When gaseous H2NO⁻ (singlet, anion of: aminoxyl radical) is calculated with ωB97X-D3(BJ), the harmonic vibrational frequency of mode 1 of 6 (ascending order) is 910 cm⁻¹, the harmonic vibrational frequency of mode 2 of 6 (ascending order) is 1143 cm⁻¹, the harmonic vibrational frequency of mode 3 of 6 (ascending order) is 1232 cm⁻¹, the harmonic vibrational frequency of mode 4 of 6 (ascending order) is 1597 cm⁻¹, the harmonic vibrational frequency of mode 5 of 6 (ascending order) is 3214 cm⁻¹ and the harmonic vibrational frequency of mode 6 of 6 (ascending order) is 3285 cm⁻¹.
When gaseous MoBr(CO)2 (name: bromodicarbonylmolybdenum) is calculated with binary-encounter-Bethe (BEB) theory on Hartree-Fock orbitals with an ωB97M-V threshold (remark: not checked against measurements; Hartree-Fock's electronic state may differ from DFT's; a ground state's spin is unsure), the peak total electron-impact ionisation cross-section is 13.6 Å² and the incident electron energy at maximum ionization cross section is 77 eV.
We ran transition-state theory on ωB97M-V//r2SCAN+rVV10 on H2 adsorbed on amorphous Si3N4 with 4.3 NH2 and 4.3 NH per nm², carrying the product of Ru(dmbd)(CO)3 → Ru(dmbd)(CO)2* + CO (1.16 nm² surface unit cell, gas-phase pressure of 10 Pa) (remark: not checked against measurements; one patch of a glass that a learned potential made; the slab has a lower form) and found that its log10 θeq of the intact molecule at 250 °C, neglecting reactions is -7.8.
When an Al atom (bonded to 3 Cl, and to Si of the surface) of intact adsorbed AlCl3 on bare Si(100), with buckled dimers (p(2×2)) (coverage 0.85 per nm²) is calculated with r2SCAN ΔSCF on r2SCAN+rVV10 geometries (remark: its lab check passed, but had no case like this; its calibration, in a metal, may not carry over), the Al 2p3/2 core-electron binding energy (CEBE) from the adsorbate-free substrate's vacuum level on a scale anchored to one measured line is 79.99 eV.
When a C atom (in C8H24N4Ta; bonded to 3 H and N; one of 8 alike) of reacted Ta(NMe2)5 (split into C8H24N4Ta (on Co and Si) and C2H6N (on Si)) on pristine CoSi2(111) terminated by a complete Si–Co–Si triple layer (0.91 nm⁻² coverage) is calculated with r2SCAN ΔSCF on r2SCAN+rVV10 geometries (remark: its lab check passed, but had no case like this; other products may be lower), the BE(C 1s) relative to the Fermi edge with single-line experimental calibration is 285.35 eV.
When the etch step (*O)3SiF + Cl2(g) → (*O)2SiClF + *OCl (Cl2 breaking the Si-O back bond) on amorphous SiO2 with a surface OH density of 4.1 nm⁻² (at the silicon atom that originally has one 1.58 Å Si-F bond and 1.60, 1.61 and 1.63 Å Si-O bonds, losing the 1.63 Å bond, 1.45 nm² per cell) is calculated with transition-state theory on rev-vdW-DF2//r2SCAN+rVV10 (remark: r2SCAN+rVV10 missed its lab check on barriers; a lower path may exist; one patch of a glass that a learned potential made; one site of one small amorphous model; the reference surface relaxed to a lower form; the surface is metastable, as it has a lower form), the log10 reaction rate (s⁻¹ per free site, from gas, 1 Torr, 25 °C) is -41.8, the log10 reaction rate (s⁻¹ per free site, from gas, 1 Torr, 250 °C) is -22.7, the log10 reaction rate (s⁻¹ per free site, from gas, 1 Torr, 600 °C) is -12.5, the log₁₀ of the surface reaction rate constant k (s⁻¹) from the adsorbed state at 25 °C is -38.2, the log₁₀ of the surface reaction rate constant k (s⁻¹) from the adsorbed state at 250 °C is -16.6 and the log₁₀ of the surface reaction rate constant k (s⁻¹) from the adsorbed state at 600 °C is -5.1.
We ran a mean-field microkinetic model on r2SCAN+rVV10//rev-vdW-DF2 (worse than guessing on published processes) on Rh thermal ALD on Rh(111) with RhCl3 as the precursor and SiH4 as the co-reactant (doses: 10 Pa for 2 s then 100 Pa for 10 s, with 5 s purges) (remark: this model missed its lab check; some by-products' volatility is assumed; the slab's lower magnetic state isn't used; self-limited growth) and found that its net Rh gain per ALD cycle at a substrate temperature of 400 °C is 20 atoms/nm².
We ran rev-vdW-DF2 on Al(N(CH3)2)3Cl adsorbed on Al-terminated θ-CuAl2(001) and found that its total net Bader charge summed over the adsorbate atoms is -1.15 e, its ΔΦ (after minus before adsorption) at one adsorbate per 1.83 nm² is -0.34 eV and its largest harmonic frequency of the adsorbed species is 3047 cm⁻¹.
We ran ωB97M-V//ωB97X-D3(BJ) on the process e⁻ + ScCl2(NCO) → ScCl2⁻ + NCO (DEA, gas phase) (remark: not checked against measurements) and found that its thermochemical onset at 0 K is 3.56 eV.
We ran optB88-vdW//rev-vdW-DF2 on the reaction Ti(CH3CH(CH3)O)3* → Ti(CH3CH(CH3)O)2* + CH3CH(CH3)O* on Al-terminated γ-TiAl(110) (remark: this method puts whole depositions too far uphill) and found that its energy change of the surface reaction, each species adsorbed on its own is 0.50 eV.
When an iron dopant on a gallium site (Fe_Ga) in hexagonal GaN (charge -1, spin 2, about Cs symmetry, nucleus: Ga with 4 N at 1.90 to 1.96 Å, 3.18 Å from the atom with the most spin, mean of 2 alike) is calculated with DD-PBE0 on HSE06 geometries (remark: the isotropic part lacks core polarization), the gallium-69 contact hyperfine constant is 4.31 MHz and the axial hyperfine coupling constant b of ⁶⁹Ga (with A∥ = a + 2b) is 0.49 MHz.
We ran optB88-vdW on rev-vdW-DF2 geometries on an ordered monolayer of the alcohol C4H10O (R-OH → RO* + H*, R = butyl, H* on a surface anion) on pristine α-Al2O3(0001) (molecular coverage 5.11 nm⁻², 1 per periodic cell) (remark: this kind of calculation missed its lab check; such changes were mostly too negative) and found that its work function shift ΔΦ on coating (vacuum-level step, excluding band bending) is 1.32 eV.
When an O atom (bonded to 1 In, 1 Ga and 1 Zn at 1.83 to 2.12 Å) in amorphous InGaZnO4 quenched at 3 K/ps (defect-free, melt-quenched sample 2) is calculated with r2SCAN with semicore states (remark: such values missed their lab check; a learned potential made the glass), the ¹⁷O NMR quadrupolar coupling parameter C_Q is 3.50 MHz.
When a vacancy of Ga in β-Ga2O3 (space group C2/m) (on the Ga site with 4 O neighbours at a mean 1.84 Å, net spin 1 μB at charge -2 and 0 μB at charge -3, in a metastable form at charge -3) is calculated with DD-r2SCAN (remark: one charge is never the lowest (negative U); an unsure charge correction; such values missed their lab check), the 0 K emission peak width (FWHM) for capture of a CBM electron by the -2 charge state is 0.59 eV.
We ran rev-vdW-DF2 on r2SCAN+rVV10 geometries on the reaction Si-O + HF → Si-F + H-O of one molecule with one Si-O bond in SiOₓ (amorphous, x = 1.75, cell formula Si40O70) (single site chosen for a low-energy product: bond length 1.63 Å, Si under attack with 4 O neighbors, departing O with 2 Si neighbors and a bond angle of 139°) (remark: not checked against measurements; the glass is a bond-switching model) and found that its energy of the pre-reaction complex relative to the gas-phase molecule and the bare glass is -0.40 eV.
We ran ωB97X-D3(BJ) on gaseous ZrCl2(OH)2⁺ (doublet, cation of: dichlorodihydroxozirconium) and found that its center–ligand internuclear distance R(Zr–Cl) is 2.438 angstrom, its center–ligand internuclear distance R(Zr–O) is 1.864 angstrom, its Cl–Zr–Cl interatomic angle is 66 deg, its angle between the Zr–Cl and Zr–O bonds is 116 deg and its O–Zr–O interatomic angle is 116 deg.